DFT results

* Ni<sub>3</sub>GeSi<sub>2</sub>, (001) surface slab, about 8 Å thick ({101} on the underlying tetragonal axes), with Pd for the outermost Ni: DFT (r2SCAN) work function Φ 4.44 eV
* WMo<sub>3</sub>P<sub>6</sub>As<sub>2</sub> (Cm, monoclinic), oxygen-for-phosphorus substitution (site 2 of 6), 1 in 18: r2SCAN+D3(BJ) D(E) averaged from about 0.4 eV below to about 0.4 eV above E<sub>F</sub> 0.227 states/eV per atom
* In<sub>2</sub>GaAl<sub>3</sub>N<sub>6</sub> (Pm, monoclinic): TASK computed largest gap near E<sub>F</sub> 2.416 eV, computed energy separation between the highest filled and lowest empty states 2.416 eV
* MgZn<sub>3</sub>Se<sub>3</sub>Te (P3m1, trigonal), (11-20) slab, 6.2 Å film: DFT-PBEsol E<sub>surf</sub> 0.36 J m-2
* K₅CoSeO₂ (P4/mmm): DFT-PBEsol maximum atom-resolved spin moment 1.644 Bohr magnetons
* Ca<sub>3</sub>Pd<sub>2</sub>Sn<sub>3</sub> (C2/m, monoclinic), (0 1 0) slab, 9.2 Å film: DFT-PBEsol (remark: doubtful: the cells may differ in a second way, such as a distortion that only some of them made, so their differences needn't come from the stated change) E<sub>surf</sub> 0.98 J m-2
* RuPtNi2Al2, (110) film, about 8 Å thick, with Ag for the outermost Al: optPBE-vdW work function Φ 5.12 eV
* Ni3Ti-type TiPd<sub>3</sub>, niobium-for-titanium substitution (site 1 of 2), 1 in 12: r2SCAN+SOC D(E) averaged from about 0.4 eV below to about 0.4 eV above E<sub>F</sub> 0.500 states/eV per atom